Simulation summary

- MgScGaO4 [R3m], +3% biaxial strain in the (0001) plane: r2SCAN meta-GGA a-axis lattice constant 3.402 Å, lattice parameter c 24.36 Å, crystal density 4.141 g cm⁻³, mean nearest-neighbour distance 1.976 Å, shortest Ga–neighbor distance in the first coordination shell 1.894 Å, longest center-to-vertex distance in the Ga coordination polyhedron 1.966 Å
- ordered K1.5Na0.5SeO4 [P-3m1, #164], lattice parameters set to K3NaS2O8 values: HSE06@PBE calculated electronic band gap 6.2 eV
- Ti2LaKO6 [Amm2, #38]: DFT-LDA V/N 11 A^3/atom
- LaLuTe6, 2D sheet, under an in-plane biaxial strain of -0.75%: DFT (PBE) (remark: doubtful) work function 4.9 eV